DFT results

Compound	Symmetry	Functional	Optical absorption edge at 10 μm⁻¹ (direct transitions only) [eV]	Photovoltaic efficiency limit of a 0.5 μm film from direct optical transitions [%]
Rb(O2)3	C2/c	r2SCAN shifted to the HSE06 gap	0.55	13.7